First-principles data

- gallium phosphide (GaP), Li substituting for Ga, charge -1, spin 1/2, about C3v symmetry, nucleus: Ga with 4 P at 2.36 to 2.37 Å, 4.39 Å from the atom with the most spin, mean of 3 alike: PBEsol on HSE06 geometries local spin population from Voronoi analysis 0.000 electrons